Calculated properties

| Formula | Symmetry | Case | Theory | Remark | Result |
|---|---|---|---|---|---|
| Sr2TbAlSe5 | Cmc21 | Mg on Tb's site | r2SCAN+rVV10 with HSE06 band edges | - | non-4f unpaired-electron count for net charge +1 0.00; non-4f unpaired-electron count for net charge 0 1; non-4f unpaired-electron count for net charge -1 0.00 |
| Y3CuGeSe7 | P63 | Tb on Y's site | r2SCAN with HSE06 band edges | - | non-4f unpaired-electron count for net charge +1 1; non-4f unpaired-electron count for net charge 0 0.00 |
| elpasolite Cs2NaScF6 | - | Gd at the Na position (GdNa) | r2SCAN with HSE06 band edges | - | non-4f unpaired-electron count for net charge +2 0.00; non-4f unpaired-electron count for net charge +1 1; non-4f unpaired-electron count for net charge 0 2; non-4f unpaired-electron count for net charge -1 3 |
| CdPtGeO5 | C2/c | Ho on Cd's site | r2SCAN with HSE06 band edges | further charges may be stable | non-4f unpaired-electron count for net charge +1 0.00; non-4f unpaired-electron count for net charge 0 1 |
| KNdS2 | R-3m | K on Nd's site | r2SCAN+rVV10 with HSE06 band edges | further charges may be stable | non-4f unpaired-electron count for net charge -1 1; non-4f unpaired-electron count for net charge -2 0.00 |
| TmAgSe2 | P212121 | Tm on Ag's site | r2SCAN with HSE06 band edges | further charges may be stable | non-4f unpaired-electron count for net charge +2 0.00; non-4f unpaired-electron count for net charge +1 1 |
| ErMoO4F | P21/c | Er vacancy | r2SCAN with HSE06 band edges | - | non-4f unpaired-electron count for net charge +2 1; non-4f unpaired-electron count for net charge +1 0.00; non-4f unpaired-electron count for net charge -1 0.00; non-4f unpaired-electron count for net charge -2 1; non-4f unpaired-electron count for net charge -3 0.00 |
| CsTmS2 | R-3m | interstitial Tm | r2SCAN+rVV10 with HSE06 band edges | - | non-4f unpaired-electron count for net charge +3 0.00; non-4f unpaired-electron count for net charge +2 1; non-4f unpaired-electron count for net charge 0 1 |
| brannerite-type zinc metavanadate | - | Ho at the Zn position (Ho_{Zn}) | r2SCAN with HSE06 band edges | further charges may be stable | non-4f unpaired-electron count for net charge +1 0.00; non-4f unpaired-electron count for net charge 0 1 |
| TbErAg2Se4 | Cmm2 | Er vacancy | r2SCAN with HSE06 band edges | further charges may be stable | non-4f unpaired-electron count for net charge -2 1; non-4f unpaired-electron count for net charge -3 0.00 |
| Au3NbTe4 | P-43m | Dy on Au's site | r2SCAN+rVV10 with HSE06 band edges | - | non-4f unpaired-electron count for net charge +2 0.00; non-4f unpaired-electron count for net charge +1 1; non-4f unpaired-electron count for net charge 0 0.00 |
| Cu6SnWS8 | F-43m | Sm on Cu's site | r2SCAN with HSE06 band edges | further charges may be stable | non-4f unpaired-electron count for net charge +2 0.00; non-4f unpaired-electron count for net charge +1 1; non-4f unpaired-electron count for net charge 0 0.00 |